DFT results

Calculations on Si_Hf–Y_Hf in zircon-type hafnium silicate (Cs geometry, charge q = -1) with HSE06 at r²SCAN's lattice yield a mean distance from Si to 4 O neighbours (for the defect's Si, 96-site cell, one k-point) of 1.755 Å.
With RPBE at r²SCAN's lattice, we obtain for Ca on Y's site next to Si on Y's site in cubic Y2O3 in Ia-3 (charge +1, C1 symmetry) a mean distance from Si to 4 O neighbours (for the defect's Si) of 1.694 Å.